First-principles data

Task: estimate the ωB97M-V/C-PCM//B3LYP-D4 with no outer waters and a literature proton hydration energy result for the dissociation of [Ce(H3SiO4)2(H2O)6]⁺ into [Ce(H3SiO4)2(OH)(H2O)4], H2O and H⁺ in water (ligand, in any protonation state: silicate) (remark: the same calculation in ωB97M-V/SMD missed its lab check).
Answer: pKa value at 25 °C 10.8

Task: estimate the PBE0-D3(BJ)/SMD//B3LYP-D4 with no outer waters and a literature proton hydration energy result for [Ce(C2H7O7P2)(H2O)7]³⁺(aq) ⇌ [Ce(C2H6O7P2)(H2O)7]²⁺(aq) + H⁺(aq) (ligand, in any protonation state: 1-hydroxyethane-1,1-diphosphonate) (remark: the same calculation in ωB97M-V/SMD missed its lab check; the method's mean absolute error on like measurements is 4.1 log units).
Answer: pKa value at 25 °C -6.4

Q: What does ωB97M-V/SMD//B3LYP-D4 with 12 explicit outer waters give for the aqueous equilibrium [Zr(C6H6O7)(H2O)5]²⁺ ⇌ [Zr(C6H5O7)(H2O)5]⁺ + H⁺ (ligand, in any protonation state: citrate) (remark: this method missed its lab check; the method's mean absolute error on like measurements is 1.6 log units)?
A: The pKa value at 25 °C is -1.5 and the ΔG° of reaction at 25 °C is -8.8 kJ mol⁻¹.

Q: What does ωB97M-V/C-PCM//B3LYP-D4 with no outer waters and a literature proton hydration energy give for the reaction [Sb(HO2)(OH)5]⁻(aq) ⇌ [Sb(O2)(OH)5]²⁻(aq) + H⁺(aq) (ligand, in any protonation state: peroxide) (remark: the same calculation in ωB97M-V/SMD missed its lab check)?
A: The pKa value at 25 °C is 22.7.

Task: estimate the PBE0-D3(BJ)/SMD//B3LYP-D4 with 12 explicit outer waters result for the deprotonation of [Cr(C5H7O2)(H2O)4]²⁺ in water to give [Cr(C5H7O2)(OH)(H2O)3]⁺ and H⁺ (ligand, in any protonation state: acetylacetonate) (remark: the same calculation in ωB97M-V/SMD missed its lab check; the method's mean absolute error on like measurements is 2.2 log units).
Answer: pKa value at 25 °C 3.2

Q: What does LC-ωPBE-D3(BJ)/SMD//B3LYP-D4 with no outer waters and a literature proton hydration energy give for H2O uptake by the [TeO(C2O4)(OH)3]⁻ anion in aqueous solution yielding the [TeO(C2O4)(OH)4]²⁻ dianion and H⁺ (ligand, in any protonation state: oxalate) (remark: the same calculation in ωB97M-V/SMD missed its lab check; the method's mean absolute error on like measurements is 4.1 log units)?
A: The pKa value at 25 °C is 10.6.

Q: What does PBE0-D3(BJ)/SMD//B3LYP-D4 with 12 explicit outer waters give for the aqueous equilibrium [Mn(C6H4O2)(H2O)4] ⇌ [Mn(C6H4O2)(OH)(H2O)3]⁻ + H⁺ (ligand, in any protonation state: catecholate) (remark: the same calculation in ωB97M-V/SMD missed its lab check; the method's mean absolute error on like measurements is 2.2 log units)?
A: The pKa value at 25 °C is 9.2.

Task: estimate the ωB97M-V/SMD//B3LYP-D4 with 12 explicit outer waters result for the aqueous equilibrium [Zr(H2PO4)(OH)(H2O)6]²⁺ ⇌ [Zr(HPO4)(OH)(H2O)4]⁺ + 2 H2O + H⁺ (ligand, in any protonation state: phosphate) (remark: this method missed its lab check; the method's mean absolute error on like measurements is 1.6 log units).
Answer: pKa value at 25 °C -0.7 and ΔG° of reaction at 25 °C -3.9 kJ mol⁻¹